Calculated properties

compound	theory	remark	segregation energy, E_seg, with respect to the most stable bulk site in Mo (negative for attraction) [eV]
intergranular diffusion of chlorine along the Σ3(112)[11̄0] symmetrical tilt boundary of bcc molybdenum	DFT (r2SCAN)	this method missed its lab check	-0.63